Calculated properties

An O atom (bonded to 1 In, 1 Ga and 1 Zn; 3.04 Å from the defect) at an O vacancy (charge 0; the missing O was bonded to 2 In and 1 Ga; nearest metals In at 1.7 Å, In at 1.8 Å, Ga at 2.4 Å, Ga at 3.5 Å and In at 3.7 Å) in a-InGaZnO$_{4}$ obtained at a quenching rate of 270 K ps⁻¹ was studied in HSE06 on r²SCAN geometries (remark: such values missed their lab check; a learned potential made the glass; includes a lasting rearrangement of the glass), where its C_Q (e²qQ/h) of ¹⁷O equals 4.66 MHz.